Simulation summary

With PBEsol on r2SCAN geometries, we obtain for an O vacancy (2.2 Å into the monoclinic HfO2(010) from the electrode's outer plane; nearest its centre are Ti at 2.3 Å, Hf at 2.3 Å and Hf at 2.3 Å) in a stack of monoclinic HfO2(010) between TiN(001) electrodes (remark: atoms' shifts narrowly missed their lab check; one small model of the interface; the stack has a lower, rebuilt form) a change in initial-state Ti 2p binding energy caused by the defect at one atom 2.3 Å from its centre of -0.24 eV, a defect-induced Hf 4f BE shift without final-state effects (mean of 3 atoms 2.3 Å from the defect center) of -0.10 eV, a change in initial-state Hf 4f binding energy caused by the defect at one atom 2.5 Å from its centre of -0.13 eV, an initial-state O 1s BE shift due to the defect for the atom with the lower of 2 distinct values 2.7 Å from its center of 0.00 eV, an initial-state ΔBE(O 1s) due to the defect (single atom, higher ΔBE of 2 site types 2.7 Å from defect center) of 0.07 eV and a defect-induced O 1s BE shift without final-state effects (mean of 2 atoms 2.8 Å from the defect center) of 0.04 eV.